Formula, System, Functional, Remark, Result
decomposition of surface-bound H2O to surface-bound OH and H on Ru(0001) with 2.9 coadsorbed PF3 per nm², 1.02 nm² cell, RPBE//rev-vdW-DF2, any barrier to entering the layer is left out, transition-state energy referenced to the vapour-phase reactant 0.83 eV
the reaction MoF5* → MoF4* + F* on Si-terminated Mo3Si(110) precovered with 17.7 Mo per nm², 1.35 nm² cell, optB88-vdW//rev-vdW-DF2, the same calculation in rev-vdW-DF2 missed its lab check on clean surfaces' barriers; further bonds break past the saddle, transition-state energy referenced to the vapour-phase reactant -5.83 eV
decomposition of surface-bound MoO2Cl2 to surface-bound MoOCl2 and O on Mo(110) with 7.1 coadsorbed CO per nm², 1.12 nm² cell, rev-vdW-DF2, this method missed its lab check on clean surfaces' barriers, "transition-state energy referenced to the vapour-phase reactant -3.37 eV; TS energy shift, covered minus clean surface, gas-referenced 1.33 eV"
the reaction Ru(CO)4* → Ru(CO)3* + CO* on Al/Ru-terminated RuAl(110), -, rev-vdW-DF2, "this method missed its lab check; the barrier may be far too high, as the path may not begin at the reactant's lowest pose; it probably has a faster way to split; the saddle is mainly another motion than the bond's breaking; further bonds break past the saddle", transition-state energy referenced to the vapour-phase reactant -4.64 eV
reaction Sc(acac)3* → Sc(CH3C(O)CHC(CH2)O)(acac)2* + H* on Al/Sc-terminated Al3Sc(111) precovered with 10.3 Sc per nm², "2.03 nm² cell, acac: acetylacetonate", rev-vdW-DF2, this method missed its lab check on clean surfaces' barriers; the surface itself rearranges, transition-state energy referenced to the vapour-phase reactant -10.98 eV
"Si3H8(ads) → SiH3SiH2SiH2(ads) + H(ads) on TiSi2(111) (C54 phase, Si termination, F precoverage 15.4 nm⁻²)", 1.36 nm² cell, RPBE//rev-vdW-DF2, the layer has a lower arrangement that the search missed; the surface itself rearranges; counts from the reactant's rearranged layer; may include a further rebuilding of the surface, transition-state energy referenced to the vapour-phase reactant 2.42 eV
reaction HI* → H* + I* on Ir(111) precovered with 2.5 Me-amd per nm², "1.61 nm² cell, Me-amd: N,N'-dimethylacetamidinate", rev-vdW-DF2, this method missed its lab check on clean surfaces' barriers; any barrier to entering the layer is left out; the saddle is mainly another motion than the bond's breaking, transition-state energy referenced to the vapour-phase reactant -0.37 eV
reaction Hf(CH3O)(MeCp)2(CH3)* → Hf(CH3O)(MeCp)2(CH2)* + H* on Si-terminated HfSi(210) (axes b < c < a), -, RPBE//rev-vdW-DF2, -, transition-state energy referenced to the vapour-phase reactant 1.88 eV
the reaction Cu(iPr-amd)* → Cu(CH3CH(CH2)NC(CH3)NCH(CH3)CH3)* + H* on Al-terminated θ-CuAl2(001) precovered with 5.5 C2H5 per nm², "1.83 nm² cell, iPr-amd: N,N'-diisopropylacetamidinate", rev-vdW-DF2, "this method missed its lab check on clean surfaces' barriers; the surface itself rearranges; the layer rearranges into a higher form than its reference, and a lower one may exist", "transition-state energy referenced to the vapour-phase reactant -0.32 eV; TS energy shift, covered minus clean surface, gas-referenced 2.55 eV"
CH3OH* → CH2OH* + H* on Rh(211) at an hfac precoverage of 1.7 nm⁻², "1.78 nm² cell, hfac: hexafluoroacetylacetonate", r2SCAN+rVV10//rev-vdW-DF2, "the same calculation in rev-vdW-DF2 missed its lab check on clean surfaces' barriers; the layer has a lower arrangement that the search missed; the layer rearranges into a higher form than its reference, and a lower one may exist; the search may have missed a lower arrangement of the layer; any barrier to entering the layer is left out; the slab's lower magnetic state isn't used", transition-state energy referenced to the vapour-phase reactant -0.91 eV
splitting of surface-bound Al(CH3)2Cl into surface-bound Al(CH3)2 and Cl on the Al/Ni-terminated (110) face of NiAl already carrying 8.5 CO adsorbates per square nanometer, 0.94 nm² cell, RPBE//rev-vdW-DF2, the saddle has no imaginary mode on a rigid slab; any barrier to entering the layer is left out, transition-state energy referenced to the vapour-phase reactant 1.22 eV
reaction Rh(CH2CHCH2)(CO)2* → Rh(CO)2* + CH2CHCH2* on Si-terminated MnP-type RhSi(011) (axes b < a < c) precovered with 12.6 H per nm², 1.58 nm² cell, RPBE//rev-vdW-DF2, "the surface itself rearranges; the layer rearranges into a higher form than its reference, and a lower one may exist; only an estimate, as no saddle converged", "transition-state energy referenced to the vapour-phase reactant 0.72 eV; TS energy shift, covered minus clean surface, gas-referenced 1.90 eV"
the reaction PtCl2(CO)2* → PtCl2(CO)* + CO* on Si-terminated PtSi(011) (axes b < a < c) precovered with 5.7 I per nm², 1.58 nm² cell, RPBE//rev-vdW-DF2, "the surface itself rearranges; the layer rearranges into a higher form than its reference, and a lower one may exist; getting through the layer probably has a higher barrier; only an estimate, as no saddle converged", transition-state energy referenced to the vapour-phase reactant 2.95 eV
SiI2* dissociation to SiI* + I* over the hexagonal MoSi2(10-11) surface with Si termination, -, optB88-vdW//rev-vdW-DF2, the same calculation in rev-vdW-DF2 missed its lab check, transition-state energy referenced to the vapour-phase reactant -2.47 eV
dissociation of adsorbed SiCl4 into adsorbed SiCl3 and Cl on Ni/Si-terminated NiSi(111) with 7.8 preadsorbed Ni atoms per nm², 1.16 nm² cell, RPBE//rev-vdW-DF2, DFT didn't follow the whole path, transition-state energy referenced to the vapour-phase reactant 0.32 eV
"Al(CH3)3* → Al(CH3)2* + CH3* on the (110) face of RhAl, Al/Rh-terminated, with 11.9 F nm⁻² preadsorbed", 1.01 nm² cell, RPBE//rev-vdW-DF2, the layer has a lower arrangement that the search missed; the saddle has no imaginary mode on a rigid slab; the surface itself rearranges; counts from the reactant's rearranged layer; may include a further rebuilding of the surface, transition-state energy referenced to the vapour-phase reactant -0.25 eV
the reaction Co(tmeda)Cl2* → Co(tmeda)Cl* + Cl* on Si-terminated CoSi2(111) precovered with 6.1 Co per nm², "1.49 nm² cell, tmeda: tetramethylethylenediamine", r2SCAN+rVV10//rev-vdW-DF2, the same calculation in rev-vdW-DF2 missed its lab check on clean surfaces' barriers; the saddle has no imaginary mode on a rigid slab; the top lies below the separated reactants or products, transition-state energy referenced to the vapour-phase reactant -2.55 eV
reaction AlH3(N(CH3)3)* → AlH2(N(CH3)3)* + H* on Al-terminated Al3Ta(110) precovered with 7.2 Br per nm², 1.4 nm² cell, r2SCAN+rVV10//rev-vdW-DF2, the same calculation in rev-vdW-DF2 missed its lab check on clean surfaces' barriers; the layer has a lower arrangement that the search missed; the surface itself rearranges; may include a further rebuilding of the surface, transition-state energy referenced to the vapour-phase reactant -0.66 eV
the reaction WCl6* → WCl5* + Cl* on Si-terminated tetragonal WSi2(112) precovered with 4.8 CH3 per nm², 1.24 nm² cell, rev-vdW-DF2, "this method missed its lab check on clean surfaces' barriers; the barrier may be too high, as the path starts above the reactants' lowest state; the layer rearranges into a higher form than its reference, and a lower one may exist; any barrier to entering the layer is left out", transition-state energy referenced to the vapour-phase reactant -0.25 eV
reaction Co(acac)2* → Co(acac)* + acac* on Al/Co-terminated CoAl(110), acac: acetylacetonate, r2SCAN+rVV10//rev-vdW-DF2, "the same calculation in rev-vdW-DF2 missed its lab check; the energy of spin polarization is rev-vdW-DF2's; may be bound too weakly, as this method favours another spin; the slab's lower magnetic state isn't used", transition-state energy referenced to the vapour-phase reactant -1.71 eV
"Al(CH3)2Cl* → Al(CH3)2* + Cl* on F-precovered, Al-terminated Al3Ti(110) (15.0 F/nm²)", 1.4 nm² cell, RPBE//rev-vdW-DF2, "the layer has a lower arrangement that the search missed; the surface itself rearranges; the layer rearranges into a higher form than its reference, and a lower one may exist; may include a further rebuilding of the surface; any barrier to entering the layer is left out; only an estimate, as no saddle converged", transition-state energy referenced to the vapour-phase reactant -0.24 eV
"SiH3CH3* → CH3* + SiH3* on Si/NiSi2(111) (Si-terminated substrate, 15.6 added Si/nm²)", 1.15 nm² cell, RPBE//rev-vdW-DF2, -, transition-state energy referenced to the vapour-phase reactant 2.20 eV